With DFT-PBEsol, we obtain for tetragonal ordered Cs₀.₅Li₀.₅Sn₂Cl₅ (I422, No. 97) a theoretical Eg of 2.77 eV.